Calculated properties

When Bi₄Cu₃V₂O₁₄ in P-1 is calculated with r2SCAN and HSE06 (remark: has imaginary modes), the electronic permittivity is 4.98, the refractive index is 2.23, the birefringence is 0.133, the reflectance below the gap is 0.145, the electronic polarisability is 42.0 Å³ per formula unit and the highest polar longitudinal frequency is 944 cm-1.
When C6H8N2NiO4S in Cmcm is calculated with r2SCAN+rVV10 and HSE06, the electronic permittivity is 3.12, the ionic permittivity is 1.80, the refractive index is 1.77, the birefringence is 0.201, the reflectance below the gap is 0.077 and the electronic polarisability is 18.4 Å³ per formula unit.
When SrAl₂O(BO₃)₂ in R-3c is calculated with DFT-HSE06, the electronic permittivity is 2.31, the refractive index is 1.52, the birefringence is 0.069, the reflectance below the gap is 0.043 and the electronic polarisability is 12.1 Å³ per formula unit.
When C₆H₆CdN₄O₄ in P-1 is calculated with DFT-HSE06, the electronic permittivity is 2.85, the refractive index is 1.69, the birefringence is 0.320, the reflectance below the gap is 0.066 and the electronic polarisability is 20.1 Å³ per formula unit.
When CsGeB₃O₇ in Pna2₁ is calculated with DFT-r2SCAN, the electronic permittivity is 2.52, the ionic permittivity is 3.00, the refractive index is 1.59, the birefringence is 0.043, the reflectance below the gap is 0.051 and the electronic polarisability is 13.3 Å³ per formula unit.
When WOF₃ in P2₁2₁2₁ is calculated with DFT-HSE06, the electronic permittivity is 3.83, the refractive index is 1.96, the birefringence is 0.478, the reflectance below the gap is 0.105 and the electronic polarisability is 7.57 Å³ per formula unit.
We ran r2SCAN+U and HSE06 on Na3TiCl6 in P21/c and found that its electronic permittivity is 2.82, its ionic permittivity is 6.36, its refractive index is 1.68, its birefringence is 0.017, its reflectance below the gap is 0.064 and its electronic polarisability is 20.7 Å³ per formula unit.
When BiB₂O₄F in P3₂ is calculated with DFT-r2SCAN, the electronic permittivity is 3.62, the ionic permittivity is 10.4, the refractive index is 1.90, the birefringence is 0.032, the reflectance below the gap is 0.097 and the electronic polarisability is 9.40 Å³ per formula unit.
When 9R-BaSiO₃ is calculated with DFT-r2SCAN, the electronic permittivity is 3.66, the ionic permittivity is 20.1, the refractive index is 1.91, the birefringence is 0.021, the reflectance below the gap is 0.098 and the electronic polarisability is 6.65 Å³ per formula unit. Experiment gives BaSiO3 (amorphous) a refractive index of 1.646 (at 589 nm).
When La₂ScSbO₇ in Imma is calculated with DFT-r2SCAN, the electronic permittivity is 4.22, the ionic permittivity is 15.6, the refractive index is 2.05, the birefringence is 0.014, the reflectance below the gap is 0.119 and the electronic polarisability is 18.8 Å³ per formula unit.
When Ga2TeS4 in I4/m is calculated with r2SCAN and r2SCAN+rVV10, the electronic permittivity is 7.27, the ionic permittivity is 9.37, the refractive index is 2.70, the birefringence is 0.429, the reflectance below the gap is 0.211 and the electronic polarisability is 26.0 Å³ per formula unit.
When chalcomenite (CuSeO₃·2H₂O) is calculated with DFT-HSE06, the electronic permittivity is 2.90, the refractive index is 1.70, the birefringence is 0.024, the reflectance below the gap is 0.068 and the electronic polarisability is 10.3 Å³ per formula unit. Experimentally, it has a refractive index of 1.732 (chalcomenite, at 589 nm).
When CoSeO₃·H₂O in P2₁/c is calculated with DFT-HSE06, the electronic permittivity is 3.14, the refractive index is 1.77, the birefringence is 0.153, the reflectance below the gap is 0.078 and the electronic polarisability is 8.56 Å³ per formula unit.
When GaVF₆ in R-3 is calculated with DFT-HSE06, the electronic permittivity is 2.30, the refractive index is 1.52, the birefringence is 0.009, the reflectance below the gap is 0.042 and the electronic polarisability is 6.94 Å³ per formula unit.
When Na₂MgCl₄ in Pbam is calculated with DFT-HSE06, the electronic permittivity is 2.55, the refractive index is 1.60, the birefringence is 0.017, the reflectance below the gap is 0.053 and the electronic polarisability is 12.6 Å³ per formula unit. As measured, it has a refractive index of 1.579 (at 589 nm, least principal value).
We ran DFT-r2SCAN on MgS in R3m and found that its electronic permittivity is 3.76, its ionic permittivity is 2.51, its refractive index is 1.94, its birefringence is 0.007, its reflectance below the gap is 0.102 and its electronic polarisability is 5.19 Å³ per formula unit. Measurements on MgS (B1, Fm-3m) find a refractive index of 2.271 (at 589 nm). Measurements on MgS (rock-salt, Fm-3m) find an electronic permittivity of 5.11.